DFT results

compound, space group, system, theory, calculated band gap [eV], lab value
LuNiSi, "I41md, no. 109", -, OFR2, 0.00, -
Nb3WFe2, P4/mmm, spins alternating (100) planes, SCAN, 0.00, -
Mn3Co4Si, I4/mmm, -, PBEsol+DMFT, 0.00, -
ZrMnTe4, P-3m1, -, PBEsol+DMFT, 0.00, -
C17H10N5O8Se4, "P-1, no. 2", cell parameters taken from C17H10N5O8S4, optB88-vdW, 0.82, -
cubic perovskite PbZrO3, -, -, evGW0@r²SCAN, 2.76, -
W2RuPt9, "P4/mmm, no. 123", -, HISS, 0.00, -
Ge2Si11C, "Imm2, no. 44", +0.8% isotropic strain within the (100) plane, GGA-PBEsol, 0.00, -
Sr6CTeCl6, "P4/mmm, no. 123", -, GGA-PBEsol, 0.00, -
Hg2Cd4S3Se3, "P3m1, no. 156", -, r²SCANh, 0.96, -
InGa6P7, "R3m, no. 160", -, r2SCAN meta-GGA, 1.53, -
S, "I4/mmm, no. 139", -, rev-vdW-DF2, 0.00, S (Fddd): band gap 2.65 eV (298 K)